Calculations on a C atom (in C3H7Cl2Si; bonded to 2 H, C and Si) of the adsorbed product of the step O-H* + Si(nPr)Cl3 → O-Si(nPr)Cl2* + HCl on hydroxylated (-111) face of monoclinic-phase HfO2 bearing 2.3 terminal and 2.3 bridging OH groups per square nanometer (adsorbate coverage of 0.76 per nm²) with r2SCAN ΔSCF on r2SCAN+rVV10 geometries (remark: not checked against measurements; the product may have lower forms) yield a core-level C 1s binding-energy shift (relative to C bonded to 2 H, C and Si in gaseous Si(nPr)Cl3) of -2.14 eV, an initial-state part of the C 1s shift (relative to C bonded to 2 H, C and Si in gaseous Si(nPr)Cl3) of -1.06 eV and a final-state (screening) part of the C 1s shift (relative to C bonded to 2 H, C and Si in gaseous Si(nPr)Cl3) of -1.08 eV.
Calculations on a Ga atom (neighbours O at 1.86, 1.92, 1.92, 1.94 and 2.02 Å; nearest metal Ga at 2.82 Å; 4.04 Å from the defect) at interstitial H (charge 0; as H on metal; nearest metals Ga at 2.0 Å, Ga at 2.4 Å, Ga at 2.9 Å, Ga at 3.0 Å and Ga at 3.0 Å) in amorphous gallium zinc oxide with an atomic Ga:Zn ratio of 5:1 with r2SCAN (remark: a learned potential made the glass; this method's Ga and In couplings were 30 to 70% too small in two measured radicals; the isotropic part lacks core polarization; this form is never the stable one in HSE06) yield a ⁶⁹Ga Fermi-contact hyperfine constant of 22.8 MHz, a smallest-magnitude ⁶⁹Ga A-tensor principal value of 20.4 MHz, an intermediate-magnitude ⁶⁹Ga A-tensor principal component of 20.8 MHz and a largest-magnitude principal value of the ⁶⁹Ga hyperfine tensor of 27.2 MHz.
With LAK on r2SCAN geometries, we obtain for a Ga atom (neighbours O at 1.88, 1.89, 1.91 and 2.00 Å; nearest metal Zn at 2.77 Å; 1.77 Å from the defect) with the most spin in its sphere at an O vacancy (charge +1; the missing O was bonded to 2 In and 1 Ga; nearest metals Ga at 1.8 Å, In at 2.2 Å, In at 2.2 Å, Ga at 3.3 Å and Ga at 3.5 Å) in a-InGaZnO (In:Ga:Zn = 1:1:2) (remark: a learned potential made the glass; it may ionize in a larger cell; this form is never the stable one in HSE06) a N_s↑ − N_s↓ in the atom's PAW sphere of 0.039 electrons, a p spin population ρ_p inside the atom's PAW sphere of 0.047 electrons and an on-site d spin population (PAW sphere) of 0.010 electrons.
Calculations on the reaction MoOCl4 → MoOCl3* + Cl* on hydroxylated monoclinic ZrO2(-111), with 4.5 bridging OH per nm² (1.33 nm² cell) with HSE06-D3(BJ)//r2SCAN+rVV10 (remark: not checked against measurements; other bonds change too) yield a reaction energy before product desorption, relative to the separated reactants of -2.88 eV.